First-principles data

YBaLiO3 (space group Cmcm); r²SCAN+rVV10; cell volume per atom 14 Å^3/atom